{"compound": "tetragonal Zr2OsPtSb2", "space_group": "P-4m2", "method": "r2SCAN+rVV10", "density [g/cm³]": 10.57, "energy above the convex hull of competing phases [meV per atom]": -132, "E_coh per atom [eV per atom]": 6.29}
{"compound": "IrIn2", "space_group": "Fddd", "method": "r2SCAN meta-GGA", "density [g/cm³]": 11.69, "energy above the convex hull of competing phases [meV per atom]": 29, "E_coh per atom [eV per atom]": 4.23, "N(EF) [per eV per atom]": 0.49}
{"compound": "cubic strontium titanium oxide", "method": "r2SCAN meta-GGA", "density [g/cm³]": 5.11, "energy above the convex hull of competing phases [meV per atom]": -46, "E_coh per atom [eV per atom]": 6.45, "observed": "density = 5.1 g/cm³ (cubic, 298 K)"}
{"compound": "tetragonal BaPdBi2", "space_group": "P4/nmm", "method": "r2SCAN meta-GGA", "density [g/cm³]": 8.56, "energy above the convex hull of competing phases [meV per atom]": 86, "E_coh per atom [eV per atom]": 3.34, "N(EF) [per eV per atom]": 0.65}
{"compound": "ThSe", "space_group": "Fm-3m", "method": "r2SCAN+rVV10", "density [g/cm³]": 9.95, "energy above the convex hull of competing phases [meV per atom]": -68, "E_coh per atom [eV per atom]": 6.27, "N(EF) [per eV per atom]": 0.71, "observed": "density = 10.18 g/cm³ (NaCl type, X-ray density, X-ray diffraction)"}
{"compound": "tetragonal KMgSb", "space_group": "P4/nmm", "method": "r2SCAN+rVV10", "density [g/cm³]": 3.27, "energy above the convex hull of competing phases [meV per atom]": -128, "E_coh per atom [eV per atom]": 2.59}
{"compound": "hexagonal NaLiMg2As2", "space_group": "P63mc", "method": "r2SCAN+rVV10", "density [g/cm³]": 3.10, "E_coh per atom [eV per atom]": 2.86}
{"compound": "KLiHfSe3", "space_group": "Cmcm", "method": "r2SCAN meta-GGA", "density [g/cm³]": 5.20, "energy above the convex hull of competing phases [meV per atom]": 10, "E_coh per atom [eV per atom]": 4.28}
{"compound": "tetragonal KNaCl2", "space_group": "P4/mmm", "method": "r2SCAN+rVV10", "density [g/cm³]": 2.08, "energy above the convex hull of competing phases [meV per atom]": 54, "E_coh per atom [eV per atom]": 3.33, "observed": "Na0.5K0.5Cl (alloy, Fm-3m): density = 2.0368 g/cm³ (directly measured bulk density, includes Schottky defects)"}
{"compound": "BeO", "space_group": "Pnma", "method": "r2SCAN meta-GGA", "density [g/cm³]": 2.71, "E_coh per atom [eV per atom]": 6.23, "observed": "BeO (P63mc): cohesive energy = 282.8 kcal/mol; BeO (wurtzite, P63mc): density = 3.03 g/cm³"}
{"compound": "rhombohedral ScTiN", "space_group": "R-3m", "method": "DFT (PBEsol)", "density [g/cm³]": 4.31, "N(EF) [per eV per atom]": 0.66}
{"compound": "hexagonal Nd3CuSnS7", "space_group": "P63", "method": "r2SCAN meta-GGA", "density [g/cm³]": 5.08, "energy above the convex hull of competing phases [meV per atom]": -24, "observed": "density = 5.267 g/cm³ (hexagonal, calculated from X-ray cell)"}
{"compound": "orthorhombic NaBaNiGa", "space_group": "Cmcm", "method": "DFT (PBEsol)", "density [g/cm³]": 4.11, "N(EF) [per eV per atom]": 0.68}
{"compound": "monoclinic LuBi2S4Cl", "space_group": "C2/m", "method": "r2SCAN meta-GGA", "density [g/cm³]": 6.43, "energy above the convex hull of competing phases [meV per atom]": 35, "E_coh per atom [eV per atom]": 3.90}
{"compound": "orthorhombic potassium dichloroiodate(I)", "space_group": "Pnnm", "method": "r2SCAN+rVV10", "density [g/cm³]": 2.83, "energy above the convex hull of competing phases [meV per atom]": 38, "E_coh per atom [eV per atom]": 2.52}
{"compound": "orthorhombic K2HfO3", "space_group": "Cmcm", "method": "r2SCAN meta-GGA", "density [g/cm³]": 4.76, "energy above the convex hull of competing phases [meV per atom]": 5, "E_coh per atom [eV per atom]": 5.48}
{"compound": "rhombohedral Li6Cu8Cd15", "space_group": "R-3m", "method": "DFT-LDA", "density [g/cm³]": 8.45, "N(EF) [per eV per atom]": 0.27}
{"compound": "monoclinic Ba4O3(O2)", "space_group": "Pm", "method": "r2SCAN meta-GGA", "density [g/cm³]": 5.78, "energy above the convex hull of competing phases [meV per atom]": 11, "E_coh per atom [eV per atom]": 5.01}
{"compound": "hexagonal Ba3Pt4Sb2", "space_group": "P-62m", "method": "r2SCAN+rVV10", "density [g/cm³]": 9.50, "energy above the convex hull of competing phases [meV per atom]": 99, "E_coh per atom [eV per atom]": 4.99, "N(EF) [per eV per atom]": 0.44}
{"compound": "rhombohedral ScNbC2", "space_group": "R-3m", "method": "r2SCAN meta-GGA", "density [g/cm³]": 5.71, "energy above the convex hull of competing phases [meV per atom]": -50, "E_coh per atom [eV per atom]": 7.17, "N(EF) [per eV per atom]": 0.13}
{"compound": "monoclinic Hg2P3Cl", "space_group": "C2/c", "method": "r2SCAN+rVV10", "density [g/cm³]": 6.70, "energy above the convex hull of competing phases [meV per atom]": -44, "E_coh per atom [eV per atom]": 2.55}
{"compound": "monoclinic ScRh3B2", "space_group": "C2/c", "method": "r2SCAN meta-GGA", "density [g/cm³]": 8.33, "energy above the convex hull of competing phases [meV per atom]": 7, "E_coh per atom [eV per atom]": 6.18, "N(EF) [per eV per atom]": 0.34}
{"compound": "cubic Sn3SeS2", "space_group": "P213", "method": "r2SCAN meta-GGA", "density [g/cm³]": 4.92, "energy above the convex hull of competing phases [meV per atom]": 41, "E_coh per atom [eV per atom]": 3.47}
{"compound": "hexagonal Rh2SbTe2", "space_group": "P63/mmc", "method": "r2SCAN meta-GGA", "density [g/cm³]": 8.57, "energy above the convex hull of competing phases [meV per atom]": 40, "E_coh per atom [eV per atom]": 4.05, "N(EF) [per eV per atom]": 0.40}